Simulation summary

* Si adatom on the mixed Ru/Si-terminated RuSi(110) surface (CsCl structure), ideal cut: r2SCAN + transition-state theory with r2SCAN vibrations (remark: this method missed its lab check on pure metals' adatoms) log10 of the [001]-direction defect diffusion coefficient in cm²/s at 300 °C -6.8, log10(δD_s / cm³ s⁻¹) at 100 °C along [001], stoichiometric crystal -18.8, log10(δD_s / cm³ s⁻¹) at 300 °C along [001], stoichiometric crystal -16.0, log10(δD_s / cm³ s⁻¹) at 400 °C along [001], stoichiometric crystal -15.2
* third transition state in the aqueous cleavage of the B-N bond of B(OH)2-NHBH2 (a cluster model of boron nitride) by H3PO4, 3 further explicit waters, etchant at 1 mol/L, associative path; at this point: 4 H transfers: ωB97M-V/SMD//B3LYP-D4 Wiberg bond order between the central B and the leaving N 0.66, IAO atomic charge at the B centre 0.88 e, net atomic charge of the leaving N from IAO population analysis -0.81 e
* a-SiO₂ with a surface OH coverage of 4.1 per nm², reaction O-[C3H9Si]* + Ru(dmpd)2 → O-Ru(dmpd)* + [C3H9Si]dmpd (Ru(dmpd)2 = bis(2,4-dimethylpentadienyl)ruthenium) at a full inhibitor layer of (dimethylamino)trimethylsilane (bound by SiMe3(NMe2) + H* → SiC3H9* + C2H7N; 2.8 per nm²), less one molecule per cell,, 1.45 nm² cell, gas at 10 Pa: transition-state theory on rev-vdW-DF2//r2SCAN+rVV10 (remark: not checked against measurements; from a constrained structure, not a true saddle; one patch of a glass that a learned potential made; the slab has a lower form; with estimated vibrations) decadic logarithm of the rate coefficient in s⁻¹ for reaction out of the adsorbed state at 250 °C -14.2
* indium gallium zinc oxide (InGaZnO₄) in P2/m, complex of a Ga-site vacancy and an O-site vacancy (V_Ga–V_O), Ga and Zn ordered in rows, charge 0, spin 1/2, on the O site with 2 Ga and 2 Zn at a mean 1.99 Å, about C1 symmetry, nucleus: Zn with 4 O at 1.91 to 2.00 Å, 2.34 Å from the atom with the most spin: HSE06 (remark: the isotropic part lacks core polarization) a_iso(⁶⁷Zn) -24.0 MHz, ⁶⁷Zn anisotropic hyperfine constant b (A∥ = a + 2b) 2.89 MHz
* reactant adduct in the vapor-phase ligand-exchange step GaF₃ + AlH(CH₃)₂ → GaHF₂ + Al(CH₃)₂F, singlet: ωB97X-D3(BJ) length of the Ga–F bond that is cleaved in the reaction 1.99 angstrom, Mayer bond order (MBO) of the Ga–F bond cleaved during the reaction 0.39, length of the Al–H bond that is cleaved in the reaction 1.57 angstrom, Mayer bond order (MBO) of the Al–H bond cleaved during the reaction 0.97, r_Ga–H (bond formed during the reaction) 3.79 angstrom, Mayer bond order of the new Ga–H bond made by the reaction 0.00
* Co substituting for Ni at the (110) twin boundary in MnP-type NiSi, 2.94 solute atoms per nm²: r²SCAN (remark: the solute's site lies off the boundary plane) closest Co-Si approach 2.25 angstrom, closest Co-Ni approach 2.61 angstrom, net Bader charge of the Co solute atom -0.68 e, additional expansion perpendicular to the boundary plane vs. the clean boundary -0.04 angstrom
* O vacancy with added H near the amorphous Al₂O₃/amorphous InGaZnO₄ interface, 0.2 Å into the amorphous InGaZnO4 from interface 1: HSE06 (remark: one site in one model; a lower structure may be missing; includes a wider rearrangement of the stack; not checked against measurements) binding energy of H relative to interstitial H at 4.7 Å into the amorphous InGaZnO₄, positive for bound, EF at the a-InGaZnO₄ CBM -0.36 eV
* perovskite-type SrTiO₃ in which zirconium replaces 1 of the titanium atoms in 4 formula units, (001) film clamped to the lattice of SrVO3, space group P4, pseudocubic axes a ≤ b: LDA (remark: not checked against measurements; for one orientation of the dopants; omits the quantum motion that keeps real SrTiO3 non-polar; includes local shifts around the defects) average polar shift of Ti in the a direction 0.000 angstrom, average polar displacement of Ti along b 0.000 angstrom, c component of the average Ti polar displacement 0.118 angstrom
* gas-phase reaction Sn(iPr)(NMe2)3 + HF → SnF(NMe2)3 + C3H8: transition-state theory on PBE0-D3(BJ) (remark: not checked against measurements; the barrier from the reactants' complex may be much higher) log10(k_obs/s⁻¹) under pseudo-first-order conditions, 100 Pa co-reactant, 200 °C -6.9, log10(k_obs/s⁻¹) under pseudo-first-order conditions, 100 Pa co-reactant, 300 °C -5.2, log10(k_obs/s⁻¹) under pseudo-first-order conditions, 100 Pa co-reactant, 400 °C -4.0
* the gas-phase reaction Ru(acac)2(CO)2 → Ru(acac)2(CO) + CO, acac: acetylacetonate: PBE0-D3(BJ) (remark: the same calculation in ωB97M-V missed its lab check) molar reaction enthalpy at 298 K 173.9 kJ/mol, reaction entropy at 298 K and 1 bar 154 J/(mol K)
* antipolar orthorhombic (Pbca) ZrO₂ doped with 3.12 cat.% Ca, charge-compensated by oxygen vacancies on 1.56% of the O sites, clamped to the polar phase's (111) plane at -3% biaxial strain, in its own lowest orientation, one quasi-random Zr31CaO63 cell: r²SCAN (remark: not checked against measurements) relative energy with respect to the ferroelectric Pca2_1 film -19.1 meV per formula unit
* two-atom system of uncharged Mn and W in free space, lowest electronic state found, head-on collision, by centre-of-mass energy: scalar-relativistic ωB97M-V (remark: not checked against measurements; lacks spin-orbit coupling, which matters here) distance of closest approach r0 at E = 1 eV 1.786 angstrom, distance of closest approach r0 at E = 3 eV 1.634 angstrom, distance of closest approach r0 at E = 10 eV 1.436 angstrom, distance of closest approach r0 at E = 30 eV 1.253 angstrom, distance of closest approach r0 at E = 100 eV 1.038 angstrom
* the aqueous cleavage of the Si-N bond of Si(NHSiH3)3-NH2 (a cluster model of silicon nitride) by H2F3⁻, 3 further explicit waters, etchant at 1 mol/L, associative path: ωB97M-V/SMD//B3LYP-D4 (remark: this method missed its lab check; ωB97M-V's Si-N barriers are far below those from measured etch rates) activation free energy at 25 °C (largest rise from the reactants or any earlier minimum) 24.3 kJ/mol, log10(k_Eyring/s⁻¹) per bond at 25 °C with 1 mol/L etchant 8.5
* an antiparallel bilayer of PtS2 sliding from AbC AcB to AbC BaC stacking, at +2% biaxial strain, sites lettered from the bottom, anions in capitals: r2SCAN+rVV10 (remark: this method missed its lab check) width of a shear stacking boundary according to the Frenkel-Kontorova model 3.25 nm
* gaseous Si(GeH3)Cl3: PBE0-D3(BJ) distance from the central Si to the ligand Ge atom 2.362 angstrom, distance from the central Si to the ligand Cl atom 2.044 angstrom, intrinsic atomic orbital (IAO) charge of the central Si atom 0.89 e, Bader charge of the central Si atom 2.18 e
* a-TiO₂ with a surface OH coverage of 4.1 per nm², reaction O-H* + Hf(NO3)4 → O-Hf(NO3)3* + HNO3, 1.46 nm² cell: r2SCAN+rVV10 (remark: not checked against measurements; one patch of a glass that a learned potential made) reaction energy before product desorption, relative to the separated reactants -1.10 eV, reaction energy including product desorption, relative to the separated reactants -0.16 eV, desorption energy of the gaseous by-product 0.94 eV
* rock salt AlN with Gd on 25% of the cation sites, stress-free, one quasi-random Al36Gd12N48 cell: r2SCAN+rVV10 average Bader charge per Al atom 2.50 e, average Bader charge per Gd atom 1.89 e, average Bader charge per N atom -2.35 e
* t-phase ZrO₂ (P42/nmc) with 6.25% Ga (cation-site basis) and 1.56% compensating O vacancies (O-site basis), stress-free, one quasi-random Zr30Ga2O63 cell: PBEsol (remark: the same calculation in r2SCAN+rVV10 missed its lab check) εr^S (static, mean) 43.9, minimum principal static dielectric constant (clamped, constant strain) 20.7, intermediate principal static dielectric constant at constant strain 52.3, largest principal static dielectric constant at fixed strain 58.9
* amorphous In-Ga-Zn-O (In:Ga:Zn = 1:1:2), Ga atom (bonded to 4 O; 2.42 Å from the defect) at interstitial H (charge +1; as a hydroxyl; nearest metals Zn at 2.3 Å, Ga at 2.4 Å, Ga at 2.7 Å, Zn at 2.9 Å and Zn at 3.1 Å): r²SCAN (remark: not checked against measurements; a learned potential made the glass; includes a lasting rearrangement of the glass; without the cell's charged background, about 0.2 eV higher per unit of positive charge; with the core hole its sign may differ) Ga 1s binding energy shift in the initial-state approximation, relative to the Ga mean in the pristine film 0.10 eV, defect-induced initial-state shift in the Ga 1s binding energy of the same atom 0.18 eV
* the gas-phase reaction HfCl(OMe)3 → Hf(OMe)3 + Cl: ωB97M-V//PBE0-D3(BJ) (remark: not checked against measurements) BDE at 298 K 523.2 kJ/mol, reaction free energy at 298 K and 1 bar 472 kJ/mol, reaction free energy at 500 K and 1 bar 436 kJ/mol, reaction free energy at 700 K and 1 bar 399 kJ/mol
* Si(001)–SiO₂ interface, Si atom (bonded to 1 F at 1.61 Å and 3 Si at 2.33 to 2.43 Å; bonded to the added F; 0.8 Å into the Si from the interface) at a Si dangling bond (backed by three Si) with added F (charge 0; at the interface) in a stack: HSE06 ΔSCF (remark: atoms' shifts narrowly missed their lab check; one small model of the interface; the frozen core made Si's shifts 12% too large in test molecules) Si 2p core-level binding-energy shift ΔEB from the average peak position inside the pristine silicon 1.10 eV
* gaseous IrH2F, name: fluorodihydridoiridium: ωB97X-D3(BJ) vibrational wavenumber in the harmonic approximation (mode 1 out of 6, lowest first) 481 cm-1, vibrational wavenumber in the harmonic approximation (mode 2 out of 6, lowest first) 520 cm-1, vibrational wavenumber in the harmonic approximation (mode 3 out of 6, lowest first) 686 cm-1, vibrational wavenumber in the harmonic approximation (mode 4 out of 6, lowest first) 799 cm-1, vibrational wavenumber in the harmonic approximation (mode 5 out of 6, lowest first) 2443 cm-1, vibrational wavenumber in the harmonic approximation (mode 6 out of 6, lowest first) 2482 cm-1
* dissociative attachment process e + GaCl₂(NH₃) → Cl⁻ + GaCl(NH₃) in the gas phase: B2GP-PLYP-D3(BJ)//ωB97X-D3(BJ) (remark: not checked against measurements) thermochemical onset at 0 K -0.96 eV
* gas-phase reaction SiCl3(NiPr2) → SiCl3 + NiPr2: ωB97M-V//PBE0-D3(BJ) (remark: not checked against measurements) BDE at 298 K 406.7 kJ/mol, reaction free energy at 298 K and 1 bar 346 kJ/mol, reaction free energy at 500 K and 1 bar 303 kJ/mol, reaction free energy at 700 K and 1 bar 261 kJ/mol
* reaction CuCl* → Cu* + Cl* on Al-terminated θ-CuAl2(001) precovered with 4.1 CH3 per nm², 1.46 nm² cell: optB88-vdW//rev-vdW-DF2 (remark: the same calculation in rev-vdW-DF2 missed its lab check on clean surfaces' barriers; the surface itself rearranges; no saddle, as the path falls straight to the products; the top lies below the separated reactants or products) apparent activation energy along the proposed path, relative to the reactant in the gas phase -3.29 eV
* freestanding (001)-oriented film of SnO₂ in the α-PbO₂ structure (Pbcn, 6 cation layers thick), indexed on a 4.7 × 5.7 × 5.2 Å cell, bare: r2SCAN+rVV10 (remark: not checked against measurements; the k-mesh can miss a band edge) energy from the valence band maximum to the vacuum level (average of both surfaces) 7.55 eV, χ (mean of both faces) 6.41 eV, calculated bandgap (counting any surface states) 1.14 eV
* a-In-Ga-O (cation ratio In:Ga = 1:5), Ga atom (bonded to 5 O at 1.91 to 2.03 Å), defect-free, quenched sample 1: r2SCAN with semicore states (remark: such values missed their lab check; a learned potential made the glass) ⁷¹Ga quadrupole coupling constant (C_Q) 10.9 MHz
* O-covered Mo(110) (0.50 ML, threefold sites, 2×1), surface Mo atom (bonded to 2 O and 10 Mo, and to Cl of the adsorbate; 1.1 Å below the adsorbate-free surface's top heavy atom; one of 2 alike) beside reacted Si2Cl6 (split into Cl4Si2 (on O) and 2 × Cl (on Mo)), coverage 0.89 per nm²: RPBE ΔSCF on r2SCAN+rVV10 geometries (remark: its lab check passed, but had no case like this; other products may be lower) Mo 3d5/2 core-level binding energy (CLBE, Fermi-level reference, aligned to one measured peak) 228.27 eV, Mo 3d5/2 binding energy shift relative to the substrate peak 0.37 eV
* conversion of [Si(OH)₃(SiH₂BH₃)]⁻ and CH₃C(O)OOH to [Si(OH)₃(OSiH₂BH₃)]⁻ and CH₃COOH in water, undissociated molecules at 1 mol/L in pure water, no explicit solvent: ωB97M-V/SMD//B3LYP-D4 (remark: checked against only a few measurements) ΔG_rxn at 25 °C -549.6 kJ/mol, electronic energy of reaction -561.9 kJ/mol
* bixbyite In₂O₃ in Ia3̄, Mg atom occupying an In lattice site (Mg_In), C2-symmetric In site, charge +1, no free-carrier scattering, 1e20 defects/cm³: HSE06 (partly with r2SCAN force constants) + T-matrix and Boltzmann transport (remark: the same calculation in r2SCAN missed its lab check on dopants that give free carriers) mean phonon-defect scattering rate τ⁻¹ at 0.5 THz from the mass perturbation VM alone 0.0089 ns⁻¹, mean phonon-defect scattering rate τ⁻¹ at 1 THz from the mass perturbation VM alone 0.13 ns⁻¹, mean phonon-defect scattering rate τ⁻¹ at 1.5 THz from the mass perturbation VM alone 0.63 ns⁻¹, mean phonon-defect scattering rate τ⁻¹ at 2 THz from the mass perturbation VM alone 1.9 ns⁻¹, mean phonon-defect scattering rate τ⁻¹ at 3 THz from the mass perturbation VM alone 9.1 ns⁻¹, mean phonon-defect scattering rate τ⁻¹ at 4 THz from the mass perturbation VM alone 32 ns⁻¹
* indium arsenide (InAs), Ti atom occupying an In lattice site (Ti_In), charge +1: PBEsol (remark: the host's gap nearly or wholly closes in this functional) isotropic on-site force constant of Ti 10.9 eV/Å²
* parallel-plate capacitor of wurtzite-type AlN(0001) with both Ni(110) plates grounded, 8 cation planes thick, fcc Ni strained to fit the film, abrupt single-domain model, at the interface that the polarization points away from: r2SCAN+rVV10 (remark: not checked against measurements) d_int (last cation plane of the film to first plane of the electrode) 2.31 angstrom, out-of-plane buckling of the electrode's atomic layer adjacent to the film 0.22 angstrom, areal Bader charge density of the nearer half of the electrode 3.08 e/nm², mean magnetic moment in the electrode's first plane 0.83 μB, mean Bader charge q_Bader of the film's outermost N -2.10 e, z(outermost N) − z(outermost cations) in the film (z pointing outward) 0.64 angstrom